Simulation summary

Q: What does RPBE ΔSCF on r2SCAN+rVV10 geometries give for a surface Ru atom (bonded to 9 Ru, and to O of the adsorbate; level with the adsorbate-free surface's top heavy atom) beside intact adsorbed EtCOOH on clean (0001) surface of ruthenium (θ = 0.99 nm⁻²) (remark: its lab check passed, but had no case like this)?
A: The core-level Ru 3d5/2 binding energy (from the Fermi level, calibrated to one measured line) is 279.87 eV and the core-level Ru 3d5/2 binding-energy shift (relative to the substrate's own line) is -0.13 eV.